Computed values

zinc- and silicon-codoped wurtzite AlN, with 16.7% and 16.7% of cation sites occupied, respectively, (0001) film, ε$_{xx}$ = ε$_{yy}$ = +1%, single SQS cell (Al$_{32}$Zn$_8$Si$_8$N$_{48}$) by r2SCAN (remark: the same calculation in r2SCAN+rVV10 missed its lab check) => ε∞ (E ⊥ c) 4.48, high-frequency dielectric constant parallel to the c axis 4.63
AlMe3 adsorbed on bare anatase TiO2(001), coverage 0.78 × 10¹⁴ cm⁻², molecular state by r2SCAN+rVV10 (remark: the real surface's reconstruction is left out; at best metastable, as a reacted form is lower in r2SCAN+rVV10; a bond of the surface opens) => total Bader charge summed over the adsorbate atoms, net of nuclear charge 0.34 e, vacuum level shift ΔE$_{vac}$ due to adsorption 0.33 eV